Simulation summary

Within rev-vdW-DF2, gaseous Ru(cod)(C7H7F) (C7H7F has SMILES Cc1ccc(F)cc1) (from the crystal with space group P21/c, 4 formula units per primitive cell, an ordered model of a disordered crystal) is found to have a total dipole moment μ$_{tot}$ of 2.65 D and an average length of the Ru–C bonds of 2.206 Å.

gaseous MoH(SiH(OSiH3)2)Cp2 was studied in ωB97X-D3(BJ), where its μ$_{tot}$ equals 4.33 D.

gaseous BeCl (name: beryllium monochloride) was studied in ωB97M-V without VV10//ωB97X-D3(BJ), where its μ$_{tot}$ equals 1.08 D.

gaseous W(CH3O)Cl5 was studied in ωB97X-D3(BJ), where its μ$_{tot}$ equals 4.07 D.